Simulation summary

Ag<sub>3</sub>AuSn<sub>4</sub>Sb<sub>4</sub> (space group Pc, No. 7) | GGA-PBEsol (remark: doubtful: the cell and its end members may not have kept one structure) | energy of mixing from AuSnSb and AgSnSb in the Pbca structure 23.12 meV/atom